a study of an altermagnet's splitting in HSE06 (with r2SCAN+U's k-mesh correction) run on lanthanum orthoferrite (FeLaO3) (remark: from a coarse k-mesh) finished: mean AM spin splitting at the HSE06 level = 0.011 eV
a test of r2SCAN+U's magnetic order (no splitting calculated) run on CuCaO2 [Cmmm] (remark: not an altermagnet) finished: mean AM spin splitting at the HSE06 level = 0.000 eV
a test of r2SCAN's magnetic order (no splitting calculated) run on OsAlO4 [P21/c] (remark: not an altermagnet) finished: mean AM spin splitting at the HSE06 level = 0.000 eV
a test of r2SCAN+rVV10's magnetic order (no splitting calculated) run on Cu(SCN)2 [P-1] (remark: not an altermagnet) finished: mean AM spin splitting at the HSE06 level = 0.000 eV